Computed values

titanium niobium oxide (TiNbO4) in No. 119, +4.5% uniaxial strain parallel to [001]; MACE-MPA-0 (machine-learned potential); energy difference ΔE with respect to the unstrained lattice 8.051 meV atom⁻¹; longitudinal stress in uniaxial tension (+) or compression (−) 4.310 GPa
WMoO6 in P4/nmm, -1.5% biaxial strain in the (001) plane; PBEsol; energy difference ΔE with respect to the unstrained lattice 8.559 meV atom⁻¹; half-trace of the in-plane stress tensor (compression negative) -6.224 GPa
rock-salt cesium fluoride, (001) plane strained biaxially by +4.5%; rev-vdW-DF2; energy difference ΔE with respect to the unstrained lattice 16.90 meV atom⁻¹; half-trace of the in-plane stress tensor (compression negative) 1.914 GPa
Ta2CS in R-3m, -1.2% biaxial strain in the (10-10) plane; PET-OMAD-S (machine-learned potential); energy difference ΔE with respect to the unstrained lattice 3.974 meV atom⁻¹; half-trace of the in-plane stress tensor (compression negative) -3.885 GPa
hcp iron in No. 194, (0001) plane strained biaxially by +0.5%; PET-MAD-S 1.6 (machine-learned potential); energy difference ΔE with respect to the unstrained lattice 0.864 meV atom⁻¹; half-trace of the in-plane stress tensor (compression negative) 2.792 GPa
Ru-Ni-Al compound RuNiAl2 in No. 99, +0.5% uniaxial strain parallel to [001]; SevenNet-l3i5 (machine-learned potential); energy difference ΔE with respect to the unstrained lattice 0.154 meV atom⁻¹; longitudinal stress in uniaxial tension (+) or compression (−) 0.750 GPa
Sc-Cu-Ag-Al compound Sc4CuAgAl2 in No. 123, ε_biax = +2% in the (001) plane, all other strains zero; MACE-MPA-0 (machine-learned potential); energy difference ΔE with respect to the unstrained lattice 7.365 meV atom⁻¹; half-trace of the in-plane stress tensor (compression negative) 2.947 GPa
α-nickel(II) sulfide in No. 194, ε_biax = +2.4% in the (0001) plane, all other strains zero; PET-OMat-S (machine-learned potential); energy difference ΔE with respect to the unstrained lattice 13.02 meV atom⁻¹; half-trace of the in-plane stress tensor (compression negative) 6.109 GPa
ordered Mg0.5Zn0.5O in No. 156, ε_biax = +3% in the (0001) plane, all other strains zero; PET-MAD-S 1.6 (machine-learned potential); energy difference ΔE with respect to the unstrained lattice 20.65 meV atom⁻¹; half-trace of the in-plane stress tensor (compression negative) 8.713 GPa
Ti-W compound TiW in No. 65, (010) plane strained biaxially by +1%; PET-OMAD-S (machine-learned potential); energy difference ΔE with respect to the unstrained lattice 1.922 meV atom⁻¹; half-trace of the in-plane stress tensor (compression negative) 1.933 GPa
Sn5Ge6Si3 in No. 160, (0001) plane strained biaxially by -0.5%; PBEsol; energy difference ΔE with respect to the unstrained lattice 0.651 meV atom⁻¹; half-trace of the in-plane stress tensor (compression negative) -0.703 GPa
LiAgGeS3 in No. 4, ε_biax = +2% in the (001) plane, all other strains zero; PET-OMat-S (machine-learned potential); energy difference ΔE with respect to the unstrained lattice 4.699 meV atom⁻¹; half-trace of the in-plane stress tensor (compression negative) 1.653 GPa